DFT results

At the BEEF-vdW on rescaled rev-vdW-DF2 geometries level, Pt in place of one Si atom in the top plane of the Si/Ti-terminated C54-TiSi2(131) surface (crystal axes a, b, c in order of increasing length) (remark: the same calculation in rev-vdW-DF2 missed its lab check on pure metals) shows a reaction energy ΔE for host + Pt(s) → Pt-substituted host + Si(s) of -0.11 eV and an energy of segregation from the corresponding site 4.6 Å deep to this site (negative if favorable) of -0.99 eV.
At the CCSD(T)//ωB97X-D3(BJ) level, Cl⁻ formation from gaseous TeCl(SH) by electron-induced ion-pair dissociation, leaving Te(SH)⁺ (remark: not checked against measurements; a ground state's spin is unsure) shows a thermodynamic energy threshold E$_{thr}$ at 0 K of 7.54 eV.
At the transition-state theory on rev-vdW-DF2//r2SCAN+rVV10 level, the reaction MoO2Cl2 → MoOCl2* + O* at a full inhibitor layer of (dimethylamino)trimethylsilane (bound by SiMe3(NMe2) → SiC5H14N* + ½ H2; 2.0 per nm²), less one molecule per cell, on clean Co(0001) surface (10 Pa gas pressure, 1.47 nm² cell) (remark: not checked against measurements; the product can fall back, so it assumes a further step that takes 1 s; with estimated vibrations) shows a log10 of the net rate per site in s⁻¹ at 250 °C, ignoring competing reactions of -4.9, a log10 of the net rate per site in s⁻¹ at 400 °C, ignoring competing reactions of -3.8 and a log10 of the net rate per site in s⁻¹ at 550 °C, ignoring competing reactions of -3.1.
According to transition-state theory on HSE06-D3(BJ)//r2SCAN+rVV10, the reaction O-H* + HfCp(NMe2)3 → O-Hf(C5H5)(NMe2)2* + HNMe2 (HfCp(NMe2)3 = (cyclopentadienyl)tris(dimethylamido)hafnium) at a full inhibitor layer of 2,2,6,6-tetramethyl-3,5-heptanedione (enol) (bound by Hthd + OH* → C11H19O2* + H2O; 1.7 per nm²) on amorphous HfO$_2$ with 6.7 OH per 100 Å² of surface (10 Pa gas pressure, 1.19 nm² cell) (remark: not checked against measurements; from a constrained structure, not a true saddle; one patch of a glass that a learned potential made; with estimated vibrations) has an activation energy for reaction out of the adsorbed state from the Arrhenius equation at 250 °C of 4.37 eV, a log10 of the forward rate constant from the adsorbed state (s⁻¹) at 250 °C of -34.0 and a decadic logarithm of the reaction probability per incident molecule at 250 °C of -46.7.
According to r2SCAN+rVV10, a full inhibitor layer of methanesulfonic acid (bound by MeSO3H + OH* → CH3SO3* + H2O) on amorphous SiO$_2$ with 4.1 OH per 100 Å² of surface (3.4 molecules per nm² in a 1.45 nm² surface cell) (remark: one patch of a glass that a learned potential made; the slab has a lower form) has a highest occupied state of the slab referenced to the vacuum level of -7.48 eV and a lowest unoccupied state of the slab, referenced to vacuum of -1.67 eV.
According to HSE06, the Ca interstitial (Ca$_\text{i}$) in Si (charge +1, spin 1/2, about C3v symmetry, nucleus: Si with 4 Si at 2.35 to 2.36 Å, 4.56 Å from the atom with the most spin, mean of 3 alike) (remark: probably depends on the cell's size; the isotropic part lacks core polarization) has an isotropic part of the ²⁹Si hyperfine tensor of -33.4 MHz and a ²⁹Si anisotropic hyperfine parameter b (with A∥ = a + 2b) of 0.16 MHz.
According to r2SCAN, Ga on the Si site (Ga$_\text{Si}$) in zinc-blende GeSi (F-43m) (ordered cell, defect charge -1) has a d_Ga–Ge (4 nearest Ge) of 2.42 Å and a Ga–Ge stretching force constant for the 4 nearest Ge neighbors of 7.0 eV/Å².
At the HSE06 on r2SCAN geometries level, a Zn atom (with a share of the trapped electrons; neighbours O at 2.08, 2.09 and 2.12 Å; nearest metal Ga at 2.38 Å; 4.52 Å from the defect) at interstitial H (charge -1; as a hydroxyl; nearest metals Zn at 2.5 Å, Ga at 2.7 Å, Ga at 2.8 Å, Zn at 2.8 Å and In at 2.9 Å) in a-InGaZnO$_4$ model prepared by cooling at 3 K/ps (remark: such values missed their lab check; a learned potential made the glass; metals trap two of the electrons, and in HSE06 such forms are almost never as stable as charge +1) shows a ⁶⁷Zn NMR quadrupolar coupling parameter C_Q of -21.1 MHz and a quadrupole asymmetry parameter η of 0.77.
At the r2SCAN+rVV10 level, the reaction Si-O + HF → Si-F + H-O of one molecule with one Si-O bond in fluorosilicate glass (SiOF) with 7 atomic percent fluorine (model composition Si$_{36}$F$_8$O$_{68}$) (for cleavage of one 1.63 Å bond selected for a low transition-state energy, where the attacked Si has 4 O neighbors and the departing O has 2 Si neighbors, with an Si–O–Si angle of 132°) (remark: the glass is a bond-switching model) shows a zero-point correction ΔE$_{ZPE}$ for the intact molecule adjacent to the bond before reaction (vs. isolated molecule and pristine glass) of 0.06 eV and a ΔE$_{ZPE}$ for the reaction (starting from the free gas and the empty glass) of 0.11 eV.
According to rev-vdW-DF2 on r2SCAN+rVV10 geometries, the reaction Si-CH3 + CH3OH → Si-OCH3 + CH4 of one molecule with one Si-CH3 bond in carbon-doped oxide (SiCOH) with two CH3 for every three Si (amorphous Si$_{27}$C$_{18}$O$_{45}$H$_{54}$ model) (attack on Si bonded to 3 O and 1 C, cleaving one 1.83 Å bond to C that carries 3 H and 1 Si, at 111°, 111° and 111° to that bond, site chosen for low TS energy) (remark: not checked against measurements; the glass is a bond-switching model) has an energy of the pre-reaction complex relative to the gas-phase molecule and the bare glass of -0.46 eV.
According to r2SCAN+rVV10, a surface O atom (bonded to Ti, and to Ti of the adsorbate; level with the adsorbate-free surface's top heavy atom; one of 2 alike) beside the adsorbed product of the step O-H* + O-TiCl3* → (O)2TiCl2* + HCl (earlier: TiCl4 binds at O-H and loses Cl as HCl) on hydroxylated anatase TiO$_2$(001) surface (4.7 terminal OH/nm²) (coverage = 0.78/nm2) (remark: the real surface's full reconstruction is left out; the product may have lower forms) has a bond distance R(O–Ti) of 1.82 Å and an O–Ti bond length to the adsorbate of 1.76 Å.
At the r2SCAN+rVV10//rev-vdW-DF2 level, cyclo[CH$_2$CH$_2$CH$_2$CHCHCH]* → chd* + H* on Ir(211) (chd: 1,3-cyclohexadiene) (remark: not checked against measurements) shows a reaction energy for separately adsorbed reactants and products of -0.71 eV.